Task: estimate the r2SCAN+U+rVV10 result for Mn2Li11Cl15 [No. 71].
Answer: computed band gap E_g 3.26 eV

Q: What does HSE06 give for HgAg2O2 [No. 96]?
A: The computed band gap E_g is 1.39 eV.

Q: What does r2SCAN give for NiCu3S4 [No. 215]?
A: The computed band gap E_g is 0.00 eV.

Task: estimate the r2SCAN result for CoCuSrF7 [No. 15].
Answer: computed band gap E_g 0.72 eV

Task: estimate the HSE06 result for K2BeF4 (potassium fluoroberyllate) [No. 227].
Answer: computed band gap E_g 8.16 eV

Task: estimate the PBE result for CsTlBa2I6 [Pmn21].
Answer: computed band gap E_g 3.76 eV

Task: estimate the DD-r2SCANH with spin-orbit coupling result for BiAuRb2 [No. 63].
Answer: computed band gap E_g 1.73 eV

Task: estimate the r2SCAN result for C14 TaCo2 [P63/mmc].
Answer: computed band gap E_g 0.00 eV

Q: What does PBE give for Si2B2O7 [No. 5]?
A: The computed band gap E_g is 6.07 eV.

Task: estimate the HSE06 result for PdK4Se5 [No. 51].
Answer: computed band gap E_g 1.45 eV

Task: estimate the r2SCAN result for GdRu6SnC2 [Fm-3m].
Answer: computed band gap E_g 0.00 eV

Task: estimate the PBEsol result for RhPdO4 [No. 65].
Answer: computed band gap E_g 0.00 eV

Q: What does r2SCAN give for Pd6NiCe [No. 225]?
A: The computed band gap E_g is 0.00 eV.

Task: estimate the GW (G0W0@r2SCAN) result for Rb2TeSe4 [C2/m] (start: r²SCAN).
Answer: computed band gap E_g 1.98 eV

Task: estimate the HSE06 result for NbIBr3 [No. 71].
Answer: computed band gap E_g 1.77 eV

Task: estimate the HSE06 result for Ag3PO4 [R3c].
Answer: computed band gap E_g 2.01 eV

Task: estimate the PBEsol result for Th4Y4La3 [No. 139].
Answer: computed band gap E_g 0.00 eV

Q: What does DD-r2SCANH with spin-orbit coupling give for CdNaCsO2 [No. 15]?
A: The computed band gap E_g is 4.02 eV.

Q: What does vdW-DF-cx give for CsGeBr3 (caesium germanium bromide) [No. 160]?
A: The computed band gap E_g is 3.76 eV.

Task: estimate the HSE06 result for CuRbI2 [No. 119].
Answer: computed band gap E_g 3.15 eV

Task: estimate the r2SCAN result for Sn2Zr2Na3N5 [No. 156].
Answer: computed band gap E_g 1.31 eV

Q: What does r2SCAN give for Pt2Co5V [No. 47]?
A: The computed band gap E_g is 0.00 eV.

Task: estimate the HSEsol result for AlNaPoTe [No. 24].
Answer: computed band gap E_g 2.35 eV

Q: What does G0W0 with spin-orbit coupling give for TaLu2NaO6 [No. 146]?
A: The computed band gap E_g is 6.05 eV.